Simulation summary

bare β-Ga2O3(010), surface Ga atom (bonded to 3 O, and to N of the adsorbate; 0.1 Å above the adsorbate-free surface's top heavy atom) beside reacted SiH(NMe2)3 (split into C4H12N2Si (on Ga and O), H (on Ga) and C2H6N (on Ga)), coverage 0.73 per nm²
functional: HSE06 ΔSCF on r²SCAN+rVV10 geometries
remark: its lab check passed, but had no case like this; the surface is metastable, as it has a lower form; its calibration, in a metal, may not carry over; other products may be lower
BE(Ga 2p3/2) relative to E_vac of the surface prior to adsorption (single-line experimental calibration): 1122.78 eV

clean GaN(10-10) slab, surface Ga atom (bonded to 3 N, and to O of the adsorbate; level with the adsorbate-free surface's top heavy atom) beside intact adsorbed W(CO)6, adsorption density 1.01 nm⁻²
functional: PBEsol ΔSCF on r²SCAN+rVV10 geometries
remark: its lab check passed, but had no case like this; its calibration, in a metal, may not carry over; at best metastable, as a reacted form is lower
BE(Ga 2p3/2) relative to E_vac of the surface prior to adsorption (single-line experimental calibration): 1121.89 eV